Task: estimate the GGA-PBEsol result for Cu2GeSe3 (space group Cc) (+0.5% uniaxial strain along [100]).
Answer: longest distance from Se to its first shell of neighbours 2.506 Å and mean transverse strain -0.151 %

Task: estimate the r2SCAN+rVV10 result for orthorhombic Pb3CdSe4 (space group #38) (at 3 GPa).
Answer: longest distance from Se to its first shell of neighbours 3.106 Å and change in volume -6.506 %

Task: estimate the r2SCAN+rVV10 result for alpha-GeSe (space group Pnma) (-0.75% uniaxial strain along [010]).
Answer: longest distance from Se to its first shell of neighbours 2.558 Å and mean transverse strain 0.409 %

Q: What does r2SCAN+D3(BJ) give for triclinic C4H9NO2Se (space group #2) (+1% uniaxial strain along [010])?
A: The longest distance from Se to its first shell of neighbours is 1.468 Å and the mean transverse strain is -0.246 %.